DFT results

According to r2SCAN+rVV10, the etch step (*Si)2(*SiCl)SiCl + Br2(g) → (*Si)2SiBrCl + *SiBrCl (Br2 breaking the Si-Si dimer bond) on silicon (100) surface in the 2×1 reconstruction with one chlorine atom at each end of every dimer (simulation box with 1.18 nm² in-plane area) (remark: this method missed its lab check on barriers; a lower path may exist) has an activation energy E_a with respect to the adsorbed reactant state of 0.68 eV, an energy of the transition state with respect to the infinitely separated reactants of 0.48 eV and an effective activation energy E_a,eff (greatest rise from any state to any later state) of 0.68 eV.

At the HSE06-D3(BJ)//r2SCAN+rVV10 level, the etch step (*O)2SiF2 + CF4(g) → (*O)SiF3 + *OCF3 (CF4 breaking the Si-O back bond) on amorphous SiO2 with an areal fluorine density of 4.1 atoms/nm² (central Si with r(Si–F) = 1.56, 1.58 Å and r(Si–O) = 1.60, 1.61 Å before reaction, scissile bond 1.61 Å, A_cell = 1.45 nm²) (remark: r2SCAN+rVV10 missed its lab check on barriers; one patch of a glass that a learned potential made; one site of one small amorphous model; the surface is metastable, as it has a lower form) shows an activation energy E_a with respect to the adsorbed reactant state of 3.46 eV, an energy of the transition state with respect to the infinitely separated reactants of 3.24 eV, a reverse activation barrier of 3.02 eV and an effective activation energy E_a,eff (greatest rise from any state to any later state) of 3.46 eV.